Calculations on a surface W atom (bonded to 10 W, and to C and Co of the adsorbate; level with the adsorbate-free surface's top heavy atom) beside the adsorbed product of the step CoCp(CO)2 → Co(C5H5)(CO)* + CO* on clean (110) surface of tungsten (adsorbed at an areal density of 0.88/nm²) with r2SCAN+rVV10 (remark: the product may have lower forms) yield a shortest bond length W-W of 2.65 Å, a longest bond length W-W of 3.24 Å, a bond length W-C (to the adsorbate) of 2.24 Å and a bond length W-Co (to the adsorbate) of 2.45 Å.